Simulation summary

Calculations on C15 ZrCr2 with r2SCAN yield a N(E) within ~0.2 eV of E_F of 0.560 states/eV per atom. With r2SCAN, we obtain for NaCl-type yttrium monosulphide (2 GPa) a N(E) within ~0.2 eV of E_F of 0.410 states/eV per atom, a mean Fermi speed of 9.533 10⁵ m/s, a direction-averaged Drude plasma frequency of 7.197 eV and a ρ_0λ averaged over transport directions of 9.662 10⁻¹⁶ Ω m².